Crystal, Symmetry, System, Functional, Remark, Result
unsupported (110) nanosheet comprising 8 cationic layers of m-Hf0.5Zr0.5O2 (P21/c), -, "alternating Hf/Zr atomic layers, clean surfaces", one-shot HSE06 on r²SCAN+rVV10 orbitals and geometries, this method missed its lab check; the k-mesh can miss a band edge, "ionisation energy (from the bulk band edge, face with the higher vacuum level) 6.89 eV; ionisation energy (from the bulk band edge, face with the lower vacuum level) 6.84 eV"
"polar orthorhombic (space group No. 29) HfO2 with Si on 6.25% of cation sites, the dopants arranged to fill adjacent cation planes normal to c in turn", -, "stress-free Hf30Si2O64 cell, monodomain, 1 = long axis, 3 = polarization direction with fluorite as the nonpolar reference", HSE06, not checked against measurements, elastic constant C44 84 GPa; elastic constant C55 40 GPa; elastic constant C66 101 GPa
monoclinic HfO2, P21/c, "P on O's site, threefold O site, charge +5, P relaxed off the site, like an interstitial beside a vacancy, no free-carrier scattering, 1e20 defects/cm³, 300 K, relaxation-time approximation", HSE06 (partly with r²SCAN force constants) + T-matrix and Boltzmann transport, the same calculation in r2SCAN missed its lab check on dopants that give free carriers; the defect's scattering is probably a little low; the host's anharmonic force constants fit less well than usual, phonon frequency (below which 50% of the heat is carried) 1.9 THz; phonon mean free path (below which 50% of the heat is carried) 35 nm
diffusion of the interstitial C along the Σ5 (210)[001] symmetric tilt grain boundary in CsCl-type NiAl, -, -, r²SCAN, not checked against measurements, "migration barrier (along [001]) 1.20 eV; migration barrier (along [1-20]) 1.26 eV; migration barrier in the easiest direction minus the bulk's 0.77 eV; migration barrier in the easiest direction minus the bulk's, plus the segregation energy -1.20 eV"